crystal	symmetry	theory	bulk modulus [GPa]
C11H14ClN3O2S	P-1, #2	r2SCAN+rVV10	13
SrMgRh2Ge2	P4mm	r2SCAN meta-GGA	66
Sc3GeN2	P6_3/mmc, #194	r2SCAN meta-GGA	150
cubic potassium hexafluoroaluminate	-	r2SCAN meta-GGA	46
magnesium zirconium oxide (MgZr2O5)	Cmcm, #63	r2SCAN meta-GGA	154
Ca4SiN4	P2_1/c, #14	r2SCAN meta-GGA	92
yttrium iridium zinc germanide (Y2Ir4ZnGe3)	P-4m2, #115	r2SCAN meta-GGA	171
SrCa2YTe4	P2/m	r2SCAN+rVV10	46